Ge4SSnTe4 (#160), +1.5% (11-20) biaxial strain
functional: PBE
calculated band gap Eg: 0.48 eV

Pb3S2Se (#139)
functional: LAK
formation enthalpy: -0.73 eV atom⁻¹

Nb3Se7TeW (#156), +1.5% (0001) biaxial strain
functional: PBE+D3(BJ)
remark: doubtful
density of states N(E) averaged over approximately EF ± 0.4 eV: 0.589 states/eV per atom

MoNi2Si2Ti (#26)
functional: LDA
density of states N(E) averaged over approximately EF ± 0.4 eV: 0.636 states/eV per atom

Al2Pd (#225)
functional: PBE
stiffness matrix element C44: 38.01 GPa
polarization-averaged intraband plasma energy: 8.260 eV
ρ × λ (directional average): 7.979 10⁻¹⁶ Ω m²
Poisson's ratio (Voigt–Reuss–Hill average): 0.362
polycrystalline P-wave velocity: 5.521 km s⁻¹
shear sound speed (polycrystalline): 2.569 km s⁻¹

Fe13Si3 (#221)
functional: SevenNet-0 (machine-learned potential)
formation enthalpy: -0.26 eV atom⁻¹

CHfN2Ti2 (#156), -1% (0001) biaxial strain
functional: PBE
εzz (z normal to the (0001) plane): 0.626 %

CoGa8Y2 (#123), +1.6% (110) biaxial strain
functional: LDA
atomic volume: 17.2 Å³/atom